| compound | space group | case | functional | remark | result |
|---|---|---|---|---|---|
| a-Si₃N₄ with 4.3 NH₂/nm² and 4.3 NH/nm² | - | Al atom (bonded to O and 2 C, and to N of the surface) of intact adsorbed AlMe2(OiPr), coverage 0.86 × 10¹⁴ cm⁻² | r2SCAN ΔSCF on r2SCAN+rVV10 geometries | not checked against measurements; one small patch, and a learned potential made the glass; the surface is metastable, as it has a lower form | Al 2p3/2 core-level shift relative to Al bonded to O and 2 C in gas-phase AlMe2(OiPr) -2.59 eV; initial-state part of the Al 2p3/2 shift (relative to Al bonded to O and 2 C in gaseous AlMe2(OiPr)) -1.36 eV; final-state (screening) part of the Al 2p3/2 shift (relative to Al bonded to O and 2 C in gaseous AlMe2(OiPr)) -1.23 eV |
| columbium carbide (NbC) | Fm3̄m, cubic | (1 1 1) face, stepped cleavage, slab 15.5 Å thick, in-plane lattice vectors of 6.34 and 6.34 Å at 60° to each other, niobium atom 2.33 Å deeper than the top atom of one face | r²SCAN | - | q_Bader 1.61 e; minimum Nb-C distance 2.162 Å |
| elementary step Co(CH₂CHCH₂)(CO)* → Co(CH₂CHCH₂)* + CO* on CoAl(110) with mixed Al/Co termination | - | - | RPBE//rev-vdW-DF2 | this method puts whole depositions too far uphill; the program warned about an electronic state | reaction energy relative to isolated adsorbed species, without coadsorbate interactions -1.04 eV |
| Ge(100)-(2×1) with H-Ge-Ge-H surface dimers (one H per dimer atom) | - | butanethiol adsorbed, slab cell with a surface area of 1.28 nm² | transition-state theory on ωB97M-V//r2SCAN+rVV10 | not checked against measurements | log10 k_des (k_des in s⁻¹) for desorption of the intact molecule at 150 °C 12.0; log10 k_des (k_des in s⁻¹) for desorption of the intact molecule at 250 °C 12.9 |
| adsorbate-free Pd (111) facet | - | surface Pd atom (bonded to 9 Pd, and to Si of the adsorbate; 0.1 Å above the adsorbate-free surface's top heavy atom) beside the adsorbed product of the step SiMe3(NMe2) → SiMe3* + NMe2*, coverage 0.95 × 10¹⁴ cm⁻² | PBEsol ΔSCF on r2SCAN+rVV10 geometries | its lab check passed, but had no case like this; the product may have lower forms | binding energy of the Pd 3d5/2 photoemission line (zero at the Fermi level, calibrated using one measured line) 335.79 eV; ΔBE(Pd 3d5/2) vs. the substrate peak 0.71 eV |
| Ti-doped ZnO (P63mc, 2.78% of Zn sites substituted, 1.2×10²¹ cm⁻³) | - | periodic charge-neutral doping, pristine r2SCAN lattice constants, SOC not included | LAK on r2SCAN geometries | not checked against measurements | mean energy of the third-lowest Ti d level in the conduction band (above the valence band edge) 4.13 eV; bottom of the third-lowest Ti d level in the conduction band (above the valence band edge) 3.71 eV; top of the third-lowest Ti d level in the conduction band (above the valence band edge) 4.45 eV; filling of the third-lowest Ti d level in the conduction band 0.0 %; share on Ti of the third-lowest Ti d level in the conduction band 59 % |
| appearance of Br⁺ from gaseous SeOBr under electron impact (co-products: SeO + 2 e⁻) | - | - | PBE0-D3(BJ)//ωB97X-D3(BJ) | not checked against measurements | thermodynamic energy threshold E_thr at 0 K 13.66 eV |
| ScRu2 | P63/mmc | (10-10) top surface, current in that plane and perpendicular to [-12-10], single crystal with fully diffuse surfaces | r2SCAN + a Boltzmann size-effect model | not checked against measurements; its bulk resistivity comes from a calculation that missed its lab check | ρ_film (5 nm, 295 K) 49.4 μΩ·cm; ρ_film (10 nm, 295 K) 47.1 μΩ·cm; ρ_film (20 nm, 295 K) 45.9 μΩ·cm |
| gas-phase reaction Li(mmp) → Li + mmp | - | mmp: 1-methoxy-2-methyl-2-propoxo | PBE0-D3(BJ) | not checked against measurements | bond dissociation enthalpy (BDE) at 298 K 389.8 kJ mol⁻¹; entropy change of the reaction at 298 K and 1 bar 130 J/(mol K) |
| wurtzite AlN with Si on 12.5% of the cation sites and compensating vacancies on 4.17% of the cation sites | - | stress-free, one quasi-random Al40Si6N48 cell, uniform polarization reversal through the layered hexagonal structure | DFT-LDA | not checked against measurements | polarisation switching barrier 183.7 meV per formula unit; end-point energy difference of the switching path (final minus initial) at fixed dopant arrangement 11.0 meV per formula unit; c-axis spontaneous polarization, half the polarization change on switching 137.8 μC/cm² |
| molybdenum (Mo) | Im3̄m, cubic | interstitial hydrogen (Hᵢ) | r²SCAN | - | defect relaxation volume (216-site supercell) 3.1 Å3; minimum interatomic distance between the defect atom and Mo 1.83 Å; net atomic charge of the H defect atom from Bader analysis -0.56 e |
| gaseous RuHCl | - | name: chlorohydridoruthenium | ωB97M-V//ωB97X-D3(BJ) | a ground state's spin is unsure | Eel(S = 1) − Eel(S = 2) -0.05 eV |